First-principles data

| crystal | system | functional | remark | harmonic wavenumber of the band's lowest mode [cm-1] | harmonic wavenumber of the band's highest mode [cm-1] | harmonic wavenumber (as seen by a field normal to the surface) [cm-1] | harmonic wavenumber (as seen by a field parallel to the surface) [cm-1] |
|---|---|---|---|---|---|---|---|
| β-Si$_3$N$_4$(0001) (NH$_2$: 6.0 nm⁻², NH: 6.0 nm⁻²) | band of the symmetric N-H stretch of hydrogen-bonded NH2 bonded to Si (the higher in wavenumber of 2 such; 2 modes per cell) at the reacting site after the step N-MoF5* + NH3 → N-MoF4(NH2)* + HF (earlier: MoF6 binds at N-H and loses F as HF; one surface proton had also moved), simulation cell of 1.5 nm² | r2SCAN+rVV10 | such values missed their lab check in r2SCAN+rVV10; the product may have lower forms | 3510 | 3538 | 3531 | 3524 |